{"formula": "orthorhombic BiF₃", "case": "-3% isotropic strain within the (001) plane", "xc": "DFT (PBE)", "energy relative to the unstrained cell [meV/atom]": 10.79, "mean in-plane stress, positive in tension [GPa]": -3.648}
{"formula": "In₃GaSe₃S", "sg": "P3m1", "case": "+3% isotropic strain within the (0001) plane", "xc": "PET-MAD-S 1.6+D3(BJ) (machine-learned potential)", "energy relative to the unstrained cell [meV/atom]": 13.56, "mean in-plane stress, positive in tension [GPa]": 2.517}
{"formula": "WMo₂", "sg": "Fmmm", "case": "+1% [001] uniaxial strain", "xc": "PET-OMat-S (machine-learned potential)", "energy relative to the unstrained cell [meV/atom]": 1.497, "uniaxial stress, positive in tension [GPa]": 2.995}
{"formula": "Pt₄Ni₂Ge₃", "sg": "Amm2", "case": "ε = +1% along [001], all other strain components zero", "xc": "PET-OMat-S (machine-learned potential)", "remark": "doubtful: a control may not isolate what it is meant to, or may not be quite as described", "energy relative to the unstrained cell [meV/atom]": 0.969, "uniaxial stress, positive in tension [GPa]": 2.053}
{"formula": "Ti2CGe MAX phase", "sg": "P63/mmc", "case": "-2.25% uniaxial strain along [0001]", "xc": "DFT (PBE)", "remark": "doubtful: it includes the strain energy of another functional's geometry", "energy relative to the unstrained cell [meV/atom]": 10.06}
{"formula": "In3Ga2AlP6", "sg": "P3m1", "case": "+1.2% biaxial strain in the (0001) plane", "xc": "PET-MAD-S 1.6+D3(BJ) (machine-learned potential)", "energy relative to the unstrained cell [meV/atom]": 3.063, "mean in-plane stress, positive in tension [GPa]": 1.801}
{"formula": "TiO₂", "sg": "P3₂21", "case": "+1.5% isotropic strain within the (0001) plane", "xc": "rigid-ion Morse (force field)", "energy relative to the unstrained cell [meV/atom]": 2.028, "mean in-plane stress, positive in tension [GPa]": 1.127}
{"formula": "Hf₄ZrSe₁₀", "sg": "P3̄m1", "case": "+2.4% isotropic strain within the (0001) plane", "xc": "MACE-MPA-0+D3(BJ) (machine-learned potential)", "energy relative to the unstrained cell [meV/atom]": 10.27, "mean in-plane stress, positive in tension [GPa]": 2.739}
{"formula": "SiO₂", "sg": "C2", "case": "+0.75% isotropic strain within the (001) plane", "xc": "BKS (force field)", "energy relative to the unstrained cell [meV/atom]": 0.832, "mean in-plane stress, positive in tension [GPa]": 1.006}
{"formula": "Ti5TaAl2C4", "sg": "P3m1", "case": "+2.4% biaxial strain in the (0001) plane", "xc": "PET-OMat-S (machine-learned potential)", "energy relative to the unstrained cell [meV/atom]": 16.30, "mean in-plane stress, positive in tension [GPa]": 8.203}
{"formula": "FeWSn₂", "sg": "P2₁", "case": "+0.8% isotropic strain within the (010) plane", "xc": "PET-OMat-S (machine-learned potential)", "energy relative to the unstrained cell [meV/atom]": 1.235, "mean in-plane stress, positive in tension [GPa]": 1.376}
{"formula": "Zr3Al3C5", "sg": "P63/mmc", "case": "-1.5% uniaxial strain along [1-100], other dimensions held", "xc": "PET-OMat-S (machine-learned potential)", "energy relative to the unstrained cell [meV/atom]": 3.430, "uniaxial stress, positive in tension [GPa]": -6.053}